Simulation summary

| Formula | Functional | Work of separation [J/m²] | Shortest distance across [Å] | Contact potential [eV] |
|---|---|---|---|---|
| film of WC(10-10) [P-6m2] on Ca(111) [Fm-3m] | r²SCAN+rVV10 | 2.99 | 2.43 | 2.45 |